Computed values

r²SCAN gives an O atom (bonded to 2 Ga and 1 Zn; 2.89 Å from the defect) at an O vacancy (charge +2; the missing O was bonded to 2 Ga and 1 Zn; nearest metals Ga at 2.7 Å, Ga at 3.2 Å, Ga at 3.3 Å, Zn at 3.4 Å and Ga at 3.5 Å) in a-Ga-Zn-O (cation ratio Ga:Zn = 1:1) (remark: not checked against measurements; a learned potential made the glass; includes a lasting rearrangement of the glass; without the cell's charged background, about 0.2 eV higher per unit of positive charge; with the core hole its sign may differ) an initial-state O 1s binding-energy shift (relative to its element's mean in the defect-free film) of 0.23 eV and an initial-state O 1s binding-energy shift (relative to the same atom without the defect) of 0.03 eV. r2SCAN+rVV10 predicts that an α-In2Se3-type monolayer of Al2SeTe2 (Te-Al-Se-Al-Te from the bottom) (relaxed from a polar start, fourfold metal below and sixfold above) (remark: not checked against measurements) has a valence band maximum relative to the vacuum above (at Γ) of -5.898 eV and a conduction band minimum relative to the vacuum above (at 0.96 of the way from Γ to M) of -4.468 eV. RPBE predicts that the complex formed by a C substitutional and a N substitutional in diamond-cubic Ge (at the measured lattice, charge 0, C3v symmetry, local vibrational mode: the 2nd highest of 3, 2-fold degenerate) (remark: the cell may be too small) has a harmonic wavenumber (64-site cell, one k-point) of 552 cm-1. HSE predicts that an O vacancy close to the o-HfO2(100)/a-SiO2 heterointerface (at a depth of 4.6 Å in amorphous SiO2 from interface 2, 2-fold coordinated by Si) (remark: one site in one model; a metastable level; this method missed its lab check) has a transition level above valence band of orthorhombic HfO2 (+1/0) of 0.74 eV, a transition level below conduction band of orthorhombic HfO2 (+1/0) of 5.29 eV, a transition level above valence band of amorphous SiO2 (+1/0) of 1.24 eV and a transition level below conduction band of amorphous SiO2 (+1/0) of 6.24 eV. HSE gives a C vacancy near the interface of SiO2 on 4H-SiC(1-100) (2.0 Å into the 4H-SiC from interface 1, at a site bonded to 4 Si) (remark: one site in one model; the defect moves or rebonds away from this site; this method missed its lab check) a transition level above valence band of 4H-SiC (+1/0) of 1.99 eV, a transition level below conduction band of 4H-SiC (+1/0) of 1.15 eV, a transition level above valence band of amorphous SiO2 (+1/0) of 4.14 eV and a transition level below conduction band of amorphous SiO2 (+1/0) of 3.33 eV. r2SCAN+rVV10 gives an SnS-type monolayer of Si2STe (Si and S above, Si and Te below) (search in a 2×2 supercell, lowest structure kept, polar-phase lattice, SG P1) (remark: not checked against measurements; only roughly relaxed, and may have returned to the polar or another known form) a magnitude of the electrostatic potential step across it of 0.60 V and a thickness between its outer atomic planes of 4.40 Å. PW6B95-D3(BJ)//ωB97X-D3(BJ) predicts that the gas-phase oxidative addition of SiH2Cl2 to Ir(CH2CHCH2)(CO)2 to form Ir(CH2CHCH2)(SiH2Cl)Cl(CO)2 (remark: the same calculation in ωB97M-V missed its lab check on transition metals' reaction enthalpies; the path may end in a higher isomer of the product) has a reaction enthalpy at 298 K of -29.1 kJ/mol. r2SCAN-D4/SMD//B3LYP-D4 predicts that the cleavage of the Mo–O bond by HF in water for the MoO2(OH)-OMoO2OH cluster model of MoO3 (extra explicit waters: 2, etchant: 1 M, path: new group binds to the metal first) (remark: this method missed its lab check; includes the metal's uptake of water; the metal may hold too few waters; forms with a further bridge, which can be much lower, were left out) has a Gibbs energy of the reactant complex relative to the separated reactants (25 °C) of 5.5 kJ/mol, a Gibbs energy of the first transition state relative to the separated reactants (Mo-F forms and H transfer, 25 °C) of 15.9 kJ/mol, a Gibbs energy of the intermediate relative to the separated reactants (with the bond whole and a new group other than water on the metal, 25 °C) of -28.7 kJ/mol, a Gibbs energy of the second transition state relative to the separated reactants (Mo-O breaks and H transfer, 25 °C) of 12.1 kJ/mol and a Gibbs energy of the product complex relative to the separated reactants (25 °C) of -2.9 kJ/mol. r2SCAN+rVV10 gives wurtzite ZnS alloyed with Cd at 50% of the cation sites (stress-free, Zn24Cd24S48 SQS supercell, one configuration) (remark: not checked against measurements) a lattice constant a of 3.963 Å and a lattice constant c of 6.476 Å. r2SCAN+rVV10 gives the band of the O-H stretch of hydrogen-bonded OH bonded to Si (one mode per cell) at the reacting site after the step O-HfI3* + NH3 → O-HfI2(NH2)* + HI (earlier: HfI4 binds at O-H and loses I as HI) on α-cristobalite SiO2(101) with 4.9 single silanols per nm² (1.6 nm² cell) (remark: such values missed their lab check in r2SCAN+rVV10; the product may have lower forms; rough for a hydrogen-bonded group) an anharmonic wavenumber (Morse estimate) of 2841 cm-1. r²SCAN predicts that Al on As's site in zinc-blende AlAs in F-43m (net spin 1 μB at charge -1 and 0 μB at charge -2) (remark: this method missed its lab check) has a transition level above valence band (-1/-2) of 1.44 eV and a transition level below conduction band (-1/-2) of 0.37 eV. HSE predicts that oxygen vacancy near the interface of germanium (001) with HfO2 (located 0.4 Å into the amorphous HfO2 film from interface 1, the upper (001) germanium surface) (remark: one site in one model; shallow levels aren't counted) has a stable charge across the gap of Ge of 0.00 e. r²SCAN gives the 18 non-hydroxyl O atoms (those within 4 Å of the defect) at an O vacancy holding two H (charge +2; as one H on metal and a hydroxyl; the missing O was bonded to 1 Ga and 3 Zn; nearest metals Zn at 1.9 Å, Zn at 2.0 Å, Zn at 2.3 Å, Ga at 3.1 Å and Zn at 3.4 Å) in amorphous phase of In-Ga-Zn-O with 2:1:3 cation stoichiometry (remark: not checked against measurements; a learned potential made the glass; without the cell's charged background, about 0.2 eV higher per unit of positive charge) a mean initial-state O 1s binding-energy shift (relative to the same atoms without the defect) of 0.17 eV. HSE06 (relaxed in HSE06) + transition-state theory with r2SCAN prefactors predicts that chlorine interstitial (Cl_i) in amorphous Ga-Zn oxide with Ga:Zn = 5:1 (site-averaged) (remark: a learned potential made the glass; not checked against measurements; a lower hop is often missed; one hop doesn't show how mobile it is) has a log10 of the lowest-barrier hop's rate per second (charge -1, Cl moves to another place, at 100 °C) of -3.3, a log10 of the lowest-barrier hop's rate per second (charge -1, Cl moves to another place, at 250 °C) of 1.5 and a log10 of the lowest-barrier hop's rate per second (charge -1, Cl moves to another place, at 400 °C) of 4.1. r²SCAN predicts that an ordered alloy with As on 1 of 8 P sites in InP in F-43m (neutral In8P7As cell of symmetry F-43m, in tension along [111], other stresses relaxed) has a volume change (at 1% tensile strain) of 0.6 %, a volume change (at 2.5% tensile strain) of 1.4 %, a volume change (at 5% tensile strain) of 2.9 %, a volume change (at 7.5% tensile strain) of 4.6 %, a volume change (at 10% tensile strain) of 6.3 % and a volume change (at 12.5% tensile strain) of 8.3 %. r²SCAN predicts that the Mn_Cu–P_Cu defect pair in Cu in Fm-3m, no. 225 (2.56 Å pair in a 108-site cell, parent sites 2.53 Å apart, 4 host atoms common to both first shells) has a shortest P-Cu distance of 2.47 Å and a displacement of P off the lattice site of 0.05 Å.